{"formula": "H-covered diamond(111)", "case": "neutral N atom on C's site, calculated in a cell of 0.88 square nanometers", "xc": "HSE06-D3(BJ)//r2SCAN+rVV10", "remark": "r2SCAN+rVV10 missed its lab check; a carrier lies partly on the slab's underside; a state is metallic, and so sensitive to the k-mesh; includes a rearrangement of the surface; its electronic state is in doubt; may include the trapping of the dopant's carrier", "segregation energy from the eighth atomic layer to the second atomic layer (negative if favourable) [eV]": -0.21, "segregation energy from the eighth atomic layer to the third atomic layer (negative if favourable) [eV]": -0.58}